First-principles data

[RPA@r2SCAN] Mo [P63/mmc]: total energy with respect to the body-centered cubic phase = 485.8 meV atom⁻¹
[MACE-MPA-0 (machine-learned potential)] hcp Cr [P63/mmc]: total energy with respect to the body-centered cubic phase = 430.8 meV atom⁻¹
[GFN1-xTB (tight binding)] hcp palladium [P6_3/mmc, #194]: total energy with respect to the body-centered cubic phase = -5.58 meV atom⁻¹